Calculated properties

## Ba₂HfO₃S₃Zr in Cmmm, #65
AM05 results
remark: doubtful: it includes the strain energy of another functional's geometry
excess enthalpy over a mechanical mixture of P4/mmm Ba₂HfZrO₆ and P4/mmm Ba₂HfZrS₆: 183.1 meV per atom